Pt2MnO6 (space group Pnnm) / r2SCAN+U / bulk modulus 223 GPa
Lu2HfS5 (space group C2/m) / r2SCAN+D4 / bulk modulus 49 GPa
Sn2In2Te3 (space group R-3m) / r2SCAN+rVV10 / bulk modulus 38 GPa
Fe4MnTiSi2 (space group P4/mmm) / r2SCAN / bulk modulus 245 GPa
Sc3WRe5 (space group R-3m) / r2SCAN / bulk modulus 231 GPa
Bi2Nb7K (space group P4/nmm) / r2SCAN+rVV10 / bulk modulus 27 GPa
FeReV3Sb (space group Amm2) / r2SCAN / bulk modulus 130 GPa
rock-salt PaAs / PBEsol / bulk modulus 128 GPa
AgBaP (space group P63/mmc) / r2SCAN / bulk modulus 56 GPa
Ba31O31HBr (space group P1) / r2SCAN / bulk modulus 66 GPa
chalcopyrite InAlAs2 (space group I-42d) / r2SCAN / bulk modulus 67 GPa
NaBa8Sr6Gd(O2)16 (space group P1) / r2SCAN / bulk modulus 72 GPa
Zn3Ni4Ge (space group C2/m) / r2SCAN / bulk modulus 170 GPa
LiV2Mo2O12As (space group P21/c) / r2SCAN+rVV10 / bulk modulus 37 GPa
AlNaSe2 (space group I4/mcm) / r2SCAN+rVV10 / bulk modulus 35 GPa
Li25K4 (space group I-43m) / r2SCAN / bulk modulus 10 GPa
anti-CdI2-type Ti2O / r2SCAN / bulk modulus 198 GPa
Zr2SiO6 (space group I41/a) / r2SCAN / bulk modulus 233 GPa
TiLaClF6 (space group P63/mmc) / r2SCAN / bulk modulus 81 GPa
CuPt-ordered Ga2SbAs (space group R3m) / r2SCAN+rVV10 / bulk modulus 63 GPa
Ta (space group P4132) / r2SCAN / bulk modulus 196 GPa; vs experiment: Ta (Im-3m): bulk modulus = 196 GPa (298 K)
BiVS3 (space group Pnma) / r2SCAN+rVV10 / bulk modulus 49 GPa
NiThGe2 (space group Cmcm) / r2SCAN / bulk modulus 126 GPa
Al2Ga4Mg3Te12 (space group C2) / r2SCAN / bulk modulus 30 GPa